| formula | symmetry | case | theory | remark | result |
|---|---|---|---|---|---|
| BaGe₂F₆ | Immm | - | PBEsol | - | formation energy -2.54 eV per atom |
| Mo₄CoP | I422 | - | r²SCAN | - | mean density of states in a window of roughly ±0.2 eV centred on E_F 0.893 states/eV per atom; free-carrier plasma energy averaged over all directions 2.743 eV; intraband plasma frequency ω_p (E ∥ ab) 2.698 eV; c-axis Drude plasma frequency 2.829 eV; orientation-averaged ρλ product 16.37 10⁻¹⁶ Ω m²; resistivity–mean free path product in the basal plane 16.75 10⁻¹⁶ Ω m² |
| CdSn₃ | I4/mmm | in the unit cell of InSn₃ | HSE06 | - | calculated energy band gap 0.00 eV |
| CaMgBiH | P4/nmm | - | HSE06 | - | calculated energy band gap 0.53 eV |
| Ba2ScAuO4 | P4/mmm | - | PBEsol | - | electron band mass 1.17 m_0 |
| Sr₆InGa₂Si₃ | C2 | - | r²SCAN | - | formation energy -0.54 eV per atom |
| ordered In₀.₄Al₀.₆As₀.₆P₀.₄ | Imm2 | - | PBEsol | - | direction-averaged hole mass m_h (harmonic mean) 0.203 m_0; Hill shear modulus 35.73 GPa; Young's modulus (Voigt–Reuss–Hill average) 91.64 GPa; Poisson's ratio (Hill) 0.282; empirical-model Hv 5.395 GPa |
| CdAs2 | I4122 | -3% biaxial strain in the (001) plane, other dimensions held | PBEsol | - | strain-induced change in total energy 14.38 meV per atom; average of the two in-plane principal stresses (tension taken as positive) -3.126 GPa |
| CrMo₄ | R3̄m | - | HISS | without LO-TO splitting | ω_max(Γ) 302 1/cm |
| YPt₂Ag | I4/mmm | - | PBEsol | - | mean density of states in a window of roughly ±0.2 eV centred on E_F 0.315 states/eV per atom; average Fermi velocity 6.576 10⁵ m/s; Hill shear modulus 61.12 GPa; Young's modulus (Voigt–Reuss–Hill average) 161.9 GPa; elastic constant C11 204.2 GPa; elastic constant C12 110.8 GPa |
| K₂H₆GeO₆ | R3̄ | - | TASK | doubtful | direction-averaged hole mass m_h (harmonic mean) 6.269 m_0 |
| Mn₂Fe₇ | P3̄1m | - | PBEsol | not the ground state; doubtful: the cells may be in different spin or electronic states, so their differences needn't come from the stated change | mean atomic volume 10.0 Å³/atom |
| TiMo₄ | R3̄m | - | EAM (force field) | - | lowest ω_opt(Γ) (< 0 if imaginary) 167.6 1/cm |
| Y₃ZrO | Pm3̄m | - | PET-OMAD-S (machine-learned potential) | - | bulk elastic modulus 76 GPa |
| TaAu₅ | C2/m | 9 GPa | r²SCAN | without LO-TO splitting | ω_max(Γ) 174 1/cm |
| ordered HfSiSe₀.₅S₀.₅ | P4mm | - | r2SCAN+SOC | - | formation energy -1.17 eV per atom |
| ordered Mg₀.₂Zn₀.₈S₀.₂Te₀.₈ | I4̄ | - | MACE-MPA-0 (machine-learned potential) | - | elastic constant C44 27.34 GPa; Poisson's ratio (Hill) 0.312; longitudinal wave speed c_L in a polycrystal 3.858 km s⁻¹; transverse acoustic velocity v_T in polycrystalline form 2.015 km s⁻¹; Debye temperature derived from elastic moduli 219.7 K |
| VNb₂ | I4/mmm | - | PBEsol | - | resistivity–mean free path product in the basal plane 4.148 10⁻¹⁶ Ω m²; ρλ along the c-axis 5.821 10⁻¹⁶ Ω m² |
| Cd₂AgGaTe₄ | I4̄2m | in the unit cell of Mg₂AgGaTe₄ | r²SCAN | - | nearest-neighbor distance averaged over all atoms 2.692 Å; avg. NN distance at the Cd site (4 neighbors) 2.811 Å |
| zinc-blende BeS | - | - | HSE06 | - | calculated lowest direct bandgap 6.943 eV |
| Al₄PNSb₂ | P4̄m2 | - | r²SCAN | - | mean density of states in a window of roughly ±0.2 eV centred on E_F 0.071 states/eV per atom |
| ordered CaCuSb₀.₅As₀.₅ | P6̄m2 | - | HSE06 | doubtful | calculated energy band gap 0.39 eV |
| K₂ScSbTe₃S | Pm | - | vdW-DF2 | doubtful: it includes the strain energy of another functional's geometry | enthalpy of mixing ΔH_mix from the P2/m end members K₂ScSbTe₄ and K₂ScSbS₄ 22.83 meV per atom |
| LuSb₂O₄Cl | P4/mmm | - | PBEsol+D3 | - | calculated lowest direct bandgap 1.441 eV |
| Cu3Au-type VIr₃ | - | - | HSE12+SOC | without LO-TO splitting | ω_max(Γ) 199 1/cm |
| Ta₆C₅ | C2/m | -2% biaxial strain parallel to (001) | PBEsol | - | mean atomic volume 11.5 Å³/atom |
| zinc-blende BP | - | +4.5% [110]/[001] shear strain | PBEsol+D3(BJ) | - | lowest ω_opt(Γ) (< 0 if imaginary) 805.7 1/cm |
| In₄N₂PAs | I4̄ | -1.5% biaxial strain parallel to (001) | PBEsol | - | strain-induced change in total energy 2.856 meV per atom; average of the two in-plane principal stresses (tension taken as positive) -1.526 GPa |
| In2SnBi2 | C2/m | - | mBEEF | doubtful: it includes the strain energy of another functional's geometry | formation energy 0.08 eV per atom |
| ordered Si₀.₅Ge₀.₅O₂ | P222₁ | superlattice period 2 + 2 | PBEsol | - | mean atomic volume 15.5 Å³/atom |
| Ba2P | Fm-3m | - | PBEsol | - | mean atomic volume 35.8 Å³/atom |
| TaRuSb | F4̄3m | uniaxial [001] strain of +3.6%, laterally clamped | PBEsol | - | strain-induced change in total energy 20.41 meV per atom; σ_uniaxial (tensile > 0) 9.404 GPa |